crystal	case	method	remark	free energy of activation ΔG_act (25 °C, max. rise from reactants or any prior minimum) [kJ mol⁻¹]	log10 of the reaction rate per bond in 1/s from the Eyring equation at 25 °C with 1 M etchant	log10 k_Eyring (second order, per bond, k in L mol⁻¹ s⁻¹, dilute limit, 25 °C)
aqueous cleavage of the Si-Cl bond of Si(OSiH3)3-Cl (a cluster model of SiO2 with leftover Cl) by acid hydrolysis with H3O⁺	with 3 extra explicit water molecules and 1 M etchant, via an associative route	ωB97M-V/SMD//B3LYP-D4	this method missed its lab check; probably too high, as the hydronium must stay beside the bond	78.8	-1.0	-1.0